When Ti at the Mo/β-Si3N4 coincidence phase boundary, (110) plane of Mo against (0001) plane of β-Si3N4 (area per solute 1.05 nm², supercell with 15:2 surface cells, rotation angle 19.5°, in-plane strains in Si3N4 of 3.6% and 1.5%) is calculated with DFT-r2SCAN (remark: not checked against measurements; an idealized interface, with no sites tried inside the Si3N4), the ΔE_seg^s, bulk Mo substitutional site → Mo fracture surface (negative if segregation is favored) is -0.08 eV.

We ran r2SCAN + SOC on Nb6Zn7 (R-3m) (r2SCAN-relaxed structure) and found that its ballistic conductance per unit area across the (0001) plane is 0.261 ×10¹⁵ S/m², its ballistic conductance per unit area across the (10-10) plane is 0.209 ×10¹⁵ S/m², its ballistic conductance per unit area across the (11-20) plane is 0.207 ×10¹⁵ S/m² and its ballistic conductance per unit area across the (10-11) plane is 0.214 ×10¹⁵ S/m².

We ran r2SCAN+rVV10 on polar orthorhombic (Pca21) ZrO2 with Y on 12.5% of the cation sites and Mo on 6.25% of the cation sites (stress-free, one quasi-random Zr26Y4Mo2O64 cell, uniform polarization reversal with the polar and spacer layers swapping roles) (remark: this method missed its lab check; real films switch at far lower fields) and found that its ideal coercive field from the steepest point of the switching energy profile, forward is 7.0 MV/cm and its intrinsic switching field from the maximum slope of the energy path, backward is 7.4 MV/cm.

We ran DFT-r2SCAN on Y-doped wurtzite AlN with Y on 4.17% of cation sites (zero external stress, single Al46Y2N48 SQS cell, concerted ferroelectric switching via layered hexagonal geometry) (remark: not checked against measurements) and found that its polarization reversal barrier is 233.8 meV per formula unit and its energy difference between the reversed and initial states at fixed dopant positions is 0.0 meV per formula unit.

When hydrolysis of the Ge–Si bond in the SiGe cluster model Ge(OH)2F-SiH3 by H2O in aqueous solution (+3 explicit H2O, pure H2O, associative) is calculated with ωB97M-V/SMD//B3LYP-D4 (remark: this method missed its lab check; the change with temperature is unreliable; ωB97M-V's barriers for Ge and SiGe are far above those from measured etch rates), the Gibbs free energy barrier at 80 °C (largest rise from the reactants or any preceding minimum) is 196.5 kJ mol⁻¹, the log10 of the per-bond transition state theory rate in s⁻¹ at 80 °C in pure H2O is -16.2, the Gibbs free energy barrier at 160 °C (largest rise from the reactants or any preceding minimum) is 210.5 kJ mol⁻¹ and the log10 of the per-bond transition state theory rate in s⁻¹ at 160 °C in pure H2O is -12.4.

When the reaction Ru(PhEt)(Et-chd·H)* + H2 → RuH(PhEt)(Et-chd·H)* + H* (with that H on an atom that held the fragment) on methylated amorphous SiO2 (a model of SiOCH), with 2.8 Si-CH3 and 1.4 OH per nm², carrying the product of O-H* + Ru(PhEt)(Et-chd) → O-Ru(PhEt)(Et-chd·H)* (1.45 nm² cell) is calculated with r2SCAN+rVV10 (remark: not checked against measurements; a product has no bond to the surface, and might desorb; one patch of a glass that a learned potential made; other bonds change too; the slab may have a lower form), the adsorbed-product state energy with respect to the isolated reactants is -0.65 eV.

When the etch step PF3(g) → F (on 2 Zn) + PF2 (on 1 O and 1 Zn) (PF3 breaking its P-F bond) on clean (10-10) face of ZnO in the wurtzite structure (in-plane cell area of 1.34 nm²) is calculated with r2SCAN+rVV10 (remark: the saddle covers only a later part of the step; charges from the smooth valence density), the summed Bader partial charge of the atoms supplied by the gas (transition state) is -0.03 e.

We ran ωB97X-D3(BJ) on gaseous CF2CFCF2⁻ (singlet, anion of: pentafluoroallyl radical) and found that its minimum Hirshfeld atomic charge q(F) is -0.21 e, its highest net charge on an individual fluorine atom from Hirshfeld population analysis is -0.09 e, its minimum Hirshfeld atomic charge q(C) is -0.23 e and its highest net charge on an individual carbon atom from Hirshfeld population analysis is 0.03 e.